DFT results

At the N12 level, HfTi4VN6 (P3m1) shows a volume of 9.4 Å³/atom.
At the PET-OMat-S (machine-learned potential) level, Sr4Pt (P2/m) shows a volume of 46.2 Å³/atom.
According to HSE06, Ga3BP3Sb (Amm2) has a volume of 19.8 Å³/atom.
At the r²SCAN level, BeHg3S4 (I-42m) shows a volume of 22.4 Å³/atom.
At the GAM level, CrPb4 (Im-3m) (remark: not the ground state) shows a volume of 34.7 Å³/atom.
At the rVV10 level, ZrTiVS6 (P3m1) shows a volume of 20.2 Å³/atom.
At the r²SCAN level, Pb3PtS7Te (R3m) shows a volume of 26.9 Å³/atom.
At the PET-MAD-S 1.6 (machine-learned potential) level, Cs2KLa3Te6 (C2/m) shows a volume of 42.2 Å³/atom.
At the HSEsol level, Ga3NPSb (P3m1) shows a volume of 19.2 Å³/atom.
According to vdW-DF2, H2InBr5 (P1) has a volume of 31.4 Å³/atom.
According to r²SCAN+D3(BJ), ZrSnS3Se (P3m1) has a volume of 23.7 Å³/atom.
At the r²SCAN level, aluminum monoxycarbide (R-3m) (at 6 GPa) shows a volume of 9.6 Å³/atom.
At the MACE-MPA-0 (machine-learned potential) level, Mg2GeSiP4 (I-4) shows a volume of 21.7 Å³/atom.
According to r²SCAN, Y2Cu2Sn (P2/m) has a volume of 21.2 Å³/atom.
According to HSE06, Mg4AgAl (I422) has a volume of 20.9 Å³/atom.
At the r²SCAN level, Sr2MgAlIn2 (Cm) shows a volume of 28.9 Å³/atom.